Simulation summary

LAK run on Ge5C (space group P3m1) finished: volume = 20.4 Å³/atom